When CH3O on Rh(111) with 11.9 preadsorbed O atoms per nm² (supercell area of 1.01 nm²) is calculated with rev-vdW-DF2, the shortest bond from adsorbate O to surface Rh is 2.08 Å, the C-H bond length within the adsorbate is 1.10 Å and the C-O bond length within the adsorbate is 1.43 Å.